Task: estimate the r2SCAN meta-GGA result for orthorhombic GaAl4Sb5 [Imm2] ((100) biaxial strain, ε∥ = +1.5%, ε⊥ = 0).
Answer: calculated smallest direct gap 1.315 eV
Measurements on Al0.8Ga0.2Sb (alloy, F-43m) find a band gap of 1.49 eV (300 K, cast ingot, p-type 8.6e17 to 2.8e18 cm-3, optical).

Task: estimate the HSEsol result for rhombohedral Al5P2As3 [R3m].
Answer: calculated smallest direct gap 2.948 eV

Q: What does DFT (PBEsol) give for orthorhombic YSc2In2N5 [Immm] (-2% (100) biaxial strain)?
A: The calculated smallest direct gap is 1.345 eV.

Task: estimate the HSEsol result for monoclinic Al7GaN4P4 [Pm] (external pressure of 2 GPa) (remark: doubtful: the step to a band edge, which was taken from another method's bands, may not hold here).
Answer: calculated smallest direct gap 0.383 eV

Q: What does HSE06@PBE give for rhombohedral RbGeI3 [R3m]?
A: The calculated smallest direct gap is 1.246 eV.

Task: estimate the HSE06@PBE result for monoclinic LiAgCO3 [Pm].
Answer: calculated smallest direct gap 4.077 eV

Task: estimate the HSE06@PBE result for a free-standing 2D crystal of PtTe2 (under an in-plane biaxial strain of +2%).
Answer: calculated smallest direct gap 1.205 eV

Task: estimate the DFT (PBE) result for orthorhombic Cu3NbSe2S2 [Cmm2] (+1% (001) biaxial strain).
Answer: calculated smallest direct gap 1.875 eV

Q: What does HSE06 hybrid DFT give for tetragonal BaPbAl4Te8 [P422] (+3% (001) biaxial strain)?
A: The calculated smallest direct gap is 2.264 eV.

Q: What does HSE06@PBE give for monoclinic HfSiO4 [P2] (uniaxial [010] strain of -2.25%)?
A: The calculated smallest direct gap is 6.392 eV.

Task: estimate the r²SCANh result for trigonal PbBrI [P3m1] ((0001) biaxial strain, ε∥ = +1.6%, ε⊥ = 0).
Answer: calculated smallest direct gap 3.324 eV

Task: estimate the GFN1-xTB (tight binding) result for monoclinic W2S3Se [Cm] (external pressure of 2 GPa).
Answer: calculated smallest direct gap 1.885 eV